{"formula": "Au4P2RbTl", "sg": "I-4, No. 82", "xc": "HSE06", "theoretical minimum direct band gap [eV]": 1.61, "theoretical band-gap energy (incl. SOC) [eV]": 1.07, "theoretical direct band gap with SOC [eV]": 1.41}
{"formula": "TaFe3", "sg": "Fm-3m", "xc": "r2SCAN", "position of the reflectivity dip [nm]": 400, "reflectance at the local minimum of the reflection spectrum [%]": 45}
{"formula": "La2Sc2CBi2", "sg": "I4/mmm", "xc": "r2SCAN+rVV10", "formation enthalpy [eV atom⁻¹]": -1.00}
{"formula": "Y2O2(SeO4)", "sg": "I41/acd", "xc": "r2SCAN", "nearest-neighbour bond length d(Se–O) [angstrom]": 1.66, "nearest-neighbour bond length d(Y–O) [angstrom]": 2.22}
{"formula": "La6PtSb2", "sg": "P-62m, No. 189", "xc": "r2SCAN+rVV10", "La 5d electron count per atom (filled states)": 2.2, "occupied La 5d band center relative to the Fermi level [eV]": -1.64, "La 4f electron count per atom (filled states)": 0.1, "occupied La 4f band center relative to the Fermi level [eV]": -1.44, "Pt 5d electron count per atom (filled states)": 8.8, "occupied Pt 5d band center relative to the Fermi level [eV]": -3.56}
{"formula": "Bi2SnSr2", "sg": "P4/mbm, No. 127", "xc": "r2SCAN+rVV10", "Bader partial charge averaged over Sr sites [e]": 1.37, "Bader partial charge averaged over Sn sites [e]": -0.54, "Bader partial charge averaged over Bi sites [e]": -1.10}
{"formula": "Cu3MgP2", "sg": "C2/m, No. 12", "xc": "r2SCAN", "Re ε_r at 633 nm wavelength": 11, "dielectric loss factor ε″ at 633 nm wavelength": 13}
{"formula": "Mg2O7V2", "sg": "P-1, No. 2", "xc": "r2SCAN", "B/G": 1.99, "longitudinal sound velocity v_L [km/s]": 6.68, "sound velocity v_T (shear mode) [km/s]": 3.66, "average sound velocity [km/s]": 4.08, "Debye characteristic temperature [K]": 530, "κ_min [W/(m·K)]": 1.5}
{"formula": "Ca2TeI2", "sg": "P-3m1", "xc": "r2SCAN+rVV10", "formation enthalpy [eV atom⁻¹]": -1.88}
{"formula": "PdSc2Sn2", "sg": "C2/m, No. 12", "xc": "r2SCAN", "volume per atom [A^3/atom]": 21.7}
{"formula": "Br8Fe2RbTl", "sg": "P-1, No. 2", "xc": "r2SCAN+U+rVV10", "ΔE_hull [meV atom⁻¹]": 37, "ρ [g cm⁻³]": 4.03, "spin-orbit-corrected formation energy per atom [eV atom⁻¹]": -0.910}
{"formula": "C4H4N2NiO10V4", "sg": "Cmcm, No. 63", "xc": "r2SCAN+rVV10", "theoretical band-gap energy [eV]": 0.79}
{"formula": "CoFe2Rh6", "sg": "Fmmm, No. 69", "xc": "r2SCAN", "ρλ along the worst axis [×10⁻¹⁶ Ω m²]": 15.9}
{"formula": "AmCl4Li", "sg": "I41/a, No. 88", "xc": "r2SCAN shifted to the HSE06 gap", "threshold energy for direct absorption of 1 per micrometer [eV]": 3.02, "theoretical onset–gap separation (E_onset − E_gap) [eV]": 0.08, "threshold energy for direct absorption of 10 per micrometer [eV]": 4.19, "α_direct at λ = 589 nm [per μm]": 0.00, "η_max of an ideal 0.5 μm thick solar cell (direct transitions only) [%]": 3.1}
{"formula": "CuLu3O6", "sg": "P-1, No. 2", "xc": "r2SCAN", "electron effective mass at 12° from the b axis [m_0]": 0.98, "electron effective mass in a direction tilted 14 degrees from the c axis [m_0]": 2.3, "CB effective mass m_e* at 10° from the a* direction [m_0]": 7.5}
{"formula": "Al2Au2MgSc", "sg": "P-3m1, No. 164", "xc": "r2SCAN", "bulk elastic modulus [GPa]": 96}
{"formula": "α-HgI2", "sg": "P42/nmc", "xc": "r2SCAN+rVV10 shifted to the HSE06 gap", "theoretical onset–gap separation (E_onset − E_gap) [eV]": 0.04, "threshold energy for direct absorption of 10 per micrometer [eV]": 2.98, "α_direct at λ = 589 nm [per μm]": 1.1, "η_max of an ideal 0.5 μm thick solar cell (direct transitions only) [%]": 19.5}
{"formula": "Al2CoIr", "sg": "P4/mmm, No. 123", "xc": "r2SCAN", "abs(m_spin) on Co (SOC) [μ_B]": 0.62}
{"formula": "Ba2F2Se2Zn", "sg": "P-4m2, No. 115", "xc": "r2SCAN shifted to the HSE06 gap", "threshold energy for direct absorption of 1 per micrometer [eV]": 2.95, "theoretical onset–gap separation (E_onset − E_gap) [eV]": 0.14, "threshold energy for direct absorption of 10 per micrometer [eV]": 3.89, "α_direct at λ = 589 nm [per μm]": 0.00, "η_max of an ideal 0.5 μm thick solar cell (direct transitions only) [%]": 5.1}
{"formula": "Br4Pd4Te3", "sg": "P-1, No. 2", "xc": "r2SCAN+rVV10", "linear pressure coefficient of E_g [meV/GPa]": -65.9, "theoretical change in band gap per unit volumetric strain [eV]": 1.46, "hydrostatic bulk modulus [GPa]": 22.1}
{"formula": "Mn2O8Sr3", "sg": "R-3m, No. 166", "xc": "HSE06", "maximum absolute local magnetic moment on Mn (atomic-sphere integration) [μ_B]": 1.54}
{"formula": "Al2Co", "sg": "P4/mmm, No. 123", "xc": "r2SCAN", "Co 3d electron count per atom (filled states)": 8.1, "occupied Co 3d band center relative to the Fermi level [eV]": -2.16, "Al 3p electron count per atom (filled states)": 2.2, "occupied Al 3p band center relative to the Fermi level [eV]": -4.02}
{"formula": "Br2Gd2S", "sg": "R-3m, No. 166", "xc": "r2SCAN+rVV10", "largest local spin moment inside an integration sphere [μ_B]": 7.04}
{"formula": "SrGa3Cr9O19", "sg": "P63/mmc", "xc": "r2SCAN+U shifted to the HSE06 gap", "refractive index extrapolated to infinite wavelength": 2.10, "high-frequency dielectric constant": 4.40, "RI at 589 nm": 2.15, "birefringence in the long-wavelength limit": 0.044, "Δn(589 nm)": 0.047, "reciprocal dispersive power": 29}